DFT results

HSE gives CsDySe2 (P63/mmc, no. 194) (remark: 4f levels left out) a calculated band gap of 2.6 eV.
r2SCAN+U gives cobalt metaborate (Imm2, no. 44) an average volume per atom of 8 Å^3/atom.
Measurements on Mn2FeSbO6 (ilmenite type, R-3) find a density of 5.63 g/cm³. r2SCAN+U predicts that Mn2FeSbO6 (R3, no. 146) has a D_calc of 5.58 g/cm³ and an E_hull (compound itself excluded from the hull) of -28 meV atom⁻¹.
r²SCAN predicts that K3Pt10Ge6 (Immm, no. 71) has an E_f of -0.4 eV per atom.
r²SCAN gives LiBe2BO4 (Pc, no. 7) an average volume per atom of 7 Å^3/atom.
r²SCAN predicts that V4CP3 (P63/mmc, no. 194) has a K0 of 207 GPa.
r2SCAN+U predicts that CoHfF6 (P-1, no. 2) has a K0 of 87 GPa.
r²SCAN predicts that Ge3As2 (C2/m, no. 12) has a K0 of 35 GPa.